DFT results

r2SCAN+rVV10 predicts that a free-standing (201) film of 8 cation layers cut from antipolar orthorhombic (Pbca) Hf0.5Zr0.5O2 (indexed on a 10.0 × 5.2 × 5.1 Å cell, Hf and Zr in alternate planes, with 6 H2O taken up on each face per 75 Å² cell) (remark: the same calculation in HSE06 missed its lab check; some molecules are loosely bound and turn easily; sensitive to the arrangement of H; the k-mesh can miss a band edge) has an ionisation energy (from the bulk band edge, face with the higher vacuum level) of 7.00 eV and an ionisation energy (from the bulk band edge, face with the lower vacuum level) of 6.77 eV.
r2SCAN+rVV10 predicts that a free-standing (010) film of 6 cation layers cut from brookite (Pbca) TiO2 (indexed on a 9.2 × 5.4 × 5.1 Å cell, with 2 HF taken up on each face per 47 Å² cell) (remark: not checked against measurements; sensitive to the arrangement of H; the k-mesh can miss a band edge) has an ionisation energy (face with the higher vacuum level) of 8.37 eV, an ionisation energy (face with the lower vacuum level) of 7.99 eV, an electron affinity (face with the higher vacuum level) of 5.33 eV, an electron affinity (face with the lower vacuum level) of 4.94 eV and a calculated band gap (counting any surface states) of 3.04 eV.
one-shot HSE06 on r2SCAN+rVV10 orbitals and geometries gives a freestanding ZrO2 membrane with (111) faces and 6 cation layers, derived from the polar oIII polymorph (Pca2_1) (polar axis c, 1×2 cell, with 2 × (OH⁻ added on the positive face and H⁺ added on the negative face), doped with 2 Y for Zr and 1 O vacancy per 92 Å² cell, dopants in the middle layers) (remark: not checked against measurements; sensitive to the arrangement of H; the k-mesh can miss a band edge) an ionisation energy (polarization's positive face) of 6.89 eV, an ionisation energy (polarization's negative face) of 6.98 eV, an electron affinity (polarization's positive face) of 1.63 eV, an electron affinity (polarization's negative face) of 1.72 eV and a calculated band gap (counting any surface states) of 5.27 eV.
one-shot HSE06 on r2SCAN+rVV10 orbitals and geometries gives a free-standing (001) film of 6 cation layers cut from polar orthorhombic (Pca21) ZrO2 (polar axis c, 1×2 cell, with 2 × (OH⁻ added on the positive face and H⁺ added on the negative face), doped with 1 Ce for Zr per 53 Å² cell, dopants in the middle layers) (remark: not checked against measurements; sensitive to the arrangement of H; the k-mesh can miss a band edge) an ionisation energy (polarization's positive face) of 7.57 eV, an ionisation energy (polarization's negative face) of 6.44 eV, an electron affinity (polarization's positive face) of 2.81 eV, an electron affinity (polarization's negative face) of 1.68 eV and a calculated band gap (counting any surface states) of 4.76 eV.
r2SCAN+rVV10 gives a free-standing (001) film of 6 cation layers cut from polar orthorhombic (Pca21) Hf0.5Zr0.5O2 (polar axis c, Hf and Zr in alternate planes, 1×2 cell, with 2 × (OH⁻ added on the positive face and H⁺ added on the negative face), doped with 2 Sc for Hf and 1 O vacancy per 53 Å² cell, dopants in the middle layers) (remark: not checked against measurements; sensitive to the arrangement of H; the k-mesh can miss a band edge) an ionisation energy (polarization's positive face) of 6.80 eV, an ionisation energy (polarization's negative face) of 7.10 eV, an electron affinity (polarization's positive face) of 2.65 eV, an electron affinity (polarization's negative face) of 2.95 eV and a calculated band gap (counting any surface states) of 4.16 eV.
r2SCAN+rVV10 predicts that a free-standing (011) film of 5 cation layers cut from polar orthorhombic (Pmn21) HfO2 (indexed on a 3.4 × 5.1 × 3.8 Å cell, with 1 HF taken up on each face per 43 Å² cell, faces named by its polarization as cut) (remark: not checked against measurements; the film left that phase as it relaxed, and what it became depends on the search; sensitive to the arrangement of H; the k-mesh can miss a band edge) has an ionisation energy (polarization's positive face) of 7.50 eV, an ionisation energy (polarization's negative face) of 7.63 eV, an electron affinity (polarization's positive face) of 2.78 eV, an electron affinity (polarization's negative face) of 2.91 eV and a calculated band gap (counting any surface states) of 4.72 eV.
HSE06 on r2SCAN+rVV10 geometries predicts that a free-standing (010) film of 6 cation layers cut from non-polar orthorhombic (Pbcn) ZrO2 (indexed on a 5.0 × 5.6 × 5.2 Å cell, with 1 H2O taken up on each face per 26 Å² cell) (remark: this method missed its lab check; the Pbcn crystal isn't quite a minimum; it may have no barrier to the lower form; sensitive to the arrangement of H; only metastable; the k-mesh can miss a band edge) has an ionisation energy (from the bulk band edge, mean of both faces) of 8.36 eV.
one-shot HSE06 on r2SCAN+rVV10 orbitals and geometries predicts that a free-standing 4-cation-layer film of hexagonal P-3m1 La2O3 with (10-10) faces (indexed on a 3.9 × 3.9 × 6.1 Å cell, 2×1 cell, with 2 H2O taken up on each face per 48 Å² cell) (remark: this method missed its lab check; sensitive to the arrangement of H; the k-mesh can miss a band edge) has an ionisation energy (from the bulk band edge, face with the higher vacuum level) of 6.29 eV and an ionisation energy (from the bulk band edge, face with the lower vacuum level) of 6.07 eV.
one-shot HSE06 on r2SCAN+rVV10 orbitals and geometries gives a freestanding ZrO2 membrane with (111) faces and 6 cation layers, derived from the polar oIII polymorph (Pca2_1) (polar axis c, with 1 × (OH⁻ added on the positive face and H⁺ added on the negative face), doped with 1 La for Zr and 1 interstitial H per 46 Å² cell, dopants in the outermost cation layer at the polarization's positive face) (remark: not checked against measurements; sensitive to the arrangement of H; the k-mesh can miss a band edge) an ionisation energy (polarization's positive face) of 6.87 eV, an ionisation energy (polarization's negative face) of 7.05 eV, an electron affinity (polarization's positive face) of 1.37 eV, an electron affinity (polarization's negative face) of 1.55 eV and a calculated band gap (counting any surface states) of 5.50 eV.
one-shot HSE06 on r2SCAN+rVV10 orbitals and geometries gives an unsupported (101) nanosheet comprising 6 cationic layers of t-ZrO2 (P42/nmc) (indexed on a 3.6 × 3.6 × 5.2 Å cell, bare, doped with 1 Be for Zr and 1 O vacancy per 45 Å² cell, dopants in the second cation layer) (remark: not checked against measurements; the doped film is only metastable; the k-mesh can miss a band edge) an ionisation energy (face near the dopants) of 6.98 eV, an ionisation energy (far face) of 7.90 eV, an electron affinity (face near the dopants) of 1.52 eV, an electron affinity (far face) of 2.44 eV and a calculated band gap (counting any surface states) of 5.46 eV.
one-shot HSE06 on r2SCAN+rVV10 orbitals and geometries gives a free-standing GeO2(101) thin film (rutile, P42/mnm, 6 cation layers) (2×1 cell, with 2 HF taken up on each face per 46 Å² cell) (remark: this method missed its lab check; sensitive to the arrangement of H; the k-mesh can miss a band edge) an ionisation energy (from the bulk band edge, mean of both faces) of 9.04 eV.
r2SCAN+rVV10 gives an m-HfO2 (001) slab in vacuum (P21/c, 6 cation layers) (2×1 cell, bare, doped with 2 Al for Hf and 1 O vacancy per 53 Å² cell, dopants in the second cation layer) (remark: not checked against measurements; the k-mesh can miss a band edge) an ionisation energy (face near the dopants) of 8.00 eV, an electron affinity (face near the dopants) of 3.82 eV and a calculated band gap (counting any surface states) of 4.18 eV.